Computed values

Formula & Space group & Method & Calculated energy band gap [eV] & measured \\
\hline
boron subphosphide & R-3m, #166 & r²SCAN & 2.67 & band gap 3.3 eV (300 K, indirect) \\